Simulation summary

crystal & system & functional & remark & reactive adsorption energy from the gas (negative if exothermic) [eV] \\
\hline
AlMe2Cl adsorbed on amorphous SiO2 with 4.1 F per nm² & coverage 0.69 per nm², reacted: split into AlCH3Cl (on O) and CH3 (on Si), 1 Al-C bond opened & RPBE-D3//r²SCAN+rVV10 & not checked against measurements; one small patch, and a learned potential made the glass; counts from the monomer, though the vapour can be largely dimers; the surface is metastable, as it has a lower form; other products may be lower & -1.82 \\
SiMeCl3 adsorbed on bare W(110) & coverage 0.88 per nm², reacted: split into SiCH3 (on W) and 3 × Cl (on W), 3 Si-Cl bonds opened & rev-vdW-DF2 & the same calculation in r2SCAN+rVV10 missed its lab check; other products may be lower & -4.77 \\
GaMe3 adsorbed on hydroxylated wurtzite ZnO(0001), with 5.6 bridging OH per nm² & coverage 0.92 per nm², reacted: split into GaC2H6 (on O) and CH3 (on Zn), 1 Ga-C bond opened & r²SCAN+rVV10 & not checked against measurements; the slab has an unscreened polarization field; other products may be lower & -2.20 \\
acetic acid adsorbed on bare hexagonal La2O3(0001) & coverage 0.83 per nm², reacted: split into C2H3O2 (on La) and H (on O), 1 O-H bond opened & r²SCAN+rVV10 & other products may be lower & -1.89 \\
hexafluorobutadiene adsorbed on bare RuAl(110) & coverage 1.00 per nm², reacted: split into 3 × F (on Al and Ru) and C4F3 (on Al and Ru), 3 C-F bonds opened & rev-vdW-DF2 & the same calculation in r2SCAN+rVV10 missed its lab check; other products may be lower & -5.56 \\
ClF₃ adsorption on clean P4_2/mnm TiO₂(110) & coverage 0.87 per nm², reacted: split into F2Cl (on O) and F (on Ti), 1 Cl-F bond opened & r²SCAN+rVV10 & not checked against measurements; depends on the slab's thickness; other products may be lower & -1.84 \\
B2H6 adsorbed on fluorinated monoclinic HfO2(001), with 7.6 bridging F per nm² & coverage 0.95 per nm², reacted: 1 of its B on 1 O, 1 of its B on 1 Hf, 1 of its H on 1 Hf, rearranged, and in the adsorbate 1 B-H bond opened & ωB97M-V//r²SCAN+rVV10 & not checked against measurements; one of several forms of this termination; the surface is metastable, as it has a lower form; other products may be lower & -0.95 \\
SiMe2(NMe2)2 adsorbed on Ru(0001), with a full layer of H in fcc hollows & coverage 0.99 per nm², reacted: SiC6H19N2 (with H from the surface, unbound) & r²SCAN+rVV10 & not checked against measurements; other products may be lower & -0.84 \\
C2H5SH* on an otherwise adsorbate-free Ta(110) facet & coverage 0.81 per nm², reacted: split into C2H5S (on Ta) and H (on Ta), 1 S-H bond opened & r²SCAN+rVV10 & this method missed its lab check; other products may be lower & -4.71 \\
Al(NMe2)3 adsorbed on Si(100)-(2×1), with one OH and one H on each dimer, and every OH on the same side of the row & coverage 0.85 per nm², reacted: AlC6H19N3 (with H from the surface, on O) & RPBE-D3//r²SCAN+rVV10 & not checked against measurements; counts from the monomer, though the vapour can be largely dimers; other products may be lower & -2.76 \\
SbBr₃ on clean Cu(111) & coverage 1.14 per nm², reacted: split into Sb (on Cu) and 3 × Br (on Cu), 3 Br-Sb bonds opened & rev-vdW-DF2 & the same calculation in r2SCAN+rVV10 missed its lab check; other products may be lower & -3.54 \\
ZrCl₄ on a fluorinated bixbyite Y₂O₃(111) slab with 3.1 F in bridging sites per nm² & coverage 0.52 per nm², reacted: split into ZrCl3 (on O and Y) and Cl (on Y), 1 Zr-Cl bond opened & ωB97M-V//r²SCAN+rVV10 & not checked against measurements; other products may be lower & -3.89 \\
PCl₃ on clean α-Al₂O₃(0001) & coverage 0.73 per nm², reacted: split into P (on O) and 3 × Cl (on Al), 3 P-Cl bonds opened & r²SCAN+rVV10 & not checked against measurements; other products may be lower & -4.76 \\
NH₂ on clean Ti(0001) & coverage 0.84 per nm², reacted: split into NH (on Ti) and H (on Ti), 1 N-H bond opened & RPBE & the same calculation in r2SCAN+rVV10 missed its lab check; the slab's magnetism is unchecked; other products may be lower & -5.40 \\
dicobalt hexacarbonyl tert-butylacetylene adsorbed on hydroxylated monoclinic ZrO2(-111), with 4.5 bridging OH per nm² & coverage 0.75 per nm², reacted: 1 of its O on 1 Zr, 1 of its Co on 1 O, rearranged, and in the adsorbate 1 Co-C bond opened and 1 C-C and 1 Co-C bonds formed, and in the surface 1 Zr-O bond opened & rev-vdW-DF2//r²SCAN+rVV10 & not checked against measurements; other products may be lower & -1.11 \\
MoF₆ adsorption on clean P4_2/mnm SnO₂(110) & coverage 0.78 per nm², reacted: split into MoF5 (on O and Sn) and F (on Sn), 1 Mo-F bond opened & HSE06-D3//r²SCAN+rVV10 & not checked against measurements; depends on the slab's thickness; other products may be lower & -2.47 \\
Pt(MeCp)Me3 adsorbed on bare θ-TaN(0001), ending in Ta & coverage 1.12 per nm², reacted: split into PtC6H7 (on Ta) and 3 × CH3 (on Ta), 3 Pt-C bonds opened & vdW-DF2 & the same calculation in r2SCAN+rVV10 missed its lab check; the surface is metastable, as it has a lower form; other products may be lower & -6.12 \\
MeCHO adsorbed on Si0.5Ge0.5(100)-(2×1), with one H on each dimer atom & coverage 0.82 per nm², reacted: C2H5O (with H from the surface, on Si) & rev-vdW-DF2//r²SCAN+rVV10 & not checked against measurements; one random arrangement of the alloy; other products may be lower & -1.71 \\
O₃ adsorbed at the bare (110) facet of GaAs & coverage 0.74 per nm², reacted: split into O2 (on As and Ga) and O (on Ga), 1 O-O bond opened & r²SCAN+rVV10 & this method missed its lab check; other products may be lower & -4.91 \\
C2H5SH* on an otherwise adsorbate-free Rh(111) facet & coverage 1.01 per nm², reacted: split into C2H5S (on Rh) and H (on Rh), 1 S-H bond opened & rev-vdW-DF2 & the same calculation in r2SCAN+rVV10 missed its lab check; other products may be lower & -2.62 \\
HBr adsorbed on bare NiAl(110) & coverage 1.08 per nm², reacted: split into Br (on Al and Ni) and H (on Ni), 1 Br-H bond opened & r²SCAN+rVV10 & this method missed its lab check; other products may be lower & -1.84 \\
SOCl2 adsorbed on TiN(111), with a full layer of NH in the places of the next N & coverage 1.08 per nm², reacted: split into SOCl (on Ti) and Cl (on Ti), 1 S-Cl bond opened & vdW-DF2 & not checked against measurements; an idealized termination; other products may be lower & -2.24 \\
HfCl4 adsorbed on hydroxylated bixbyite In2O3(111), with 3.4 bridging OH per nm² & coverage 0.56 per nm², reacted: split into HfCl3 (on In and O) and Cl (on In), 1 Hf-Cl bond opened & rev-vdW-DF2//r²SCAN+rVV10 & not checked against measurements; other products may be lower & -2.89 \\
SiH₂Cl₂ adsorbed at the bare (101̄0) facet of AlN & coverage 1.08 per nm², reacted: split into SiH2Cl (on Al and N) and Cl (on Al), 1 Si-Cl bond opened & RPBE-D3//r²SCAN+rVV10 & not checked against measurements; other products may be lower & -3.64 \\